According to r2SCAN+rVV10, the band of the Si-O stretch of OH bonded to Si (mixed with the motion of the slab's own bonds; the lower in wavenumber of 2 such; one mode per cell) at the reacting site before the step O-H* + Si2Cl6 → O-Si(SiCl3)Cl2* + HCl (SiCl3 = trichlorosilyl) on amorphous SiO2 surface with 4.1 OH groups per nm² (in-plane cell area of 1.5 nm²) (remark: not checked against measurements; one small patch, and a learned potential made the glass; less sure, as it couples to atoms that were held) has an integrated IR absorption intensity per cell, polarised along the surface normal of 10 km/mol.
At the DFT-PBEsol level, the band of the bend of SiH bonded to two Cl and Si (the lower in wavenumber of 2 such; one mode per cell) at the reacting site after the step SiHCl3(g) → SiHCl2* + Cl* (at two bonded surface atoms (bare Si and bare Si)) on (110)-oriented silicon with hydrogen surface termination outside the reaction site (in-plane cell area of 1.3 nm²) (remark: not checked against measurements; the product may have lower forms; rough, from few k-points) shows an IR intensity per cell summed over both in-plane directions of 80 km/mol.
According to DFT-PBEsol, the band of the umbrella of CH3 bonded to Si (2 modes per cell) at the reacting site after the step N-H* + SiMe2(NMe2)2 → N-SiMe2(NMe2)* + HNMe2 on β-Si3N4(0001) surface terminated with 6.0 NH2 and 6.0 NH per nm² (in-plane cell area of 1.5 nm²) (remark: not checked against measurements; the product may have lower forms) has an integrated IR absorption intensity per cell, polarised along the surface normal of 11 km/mol.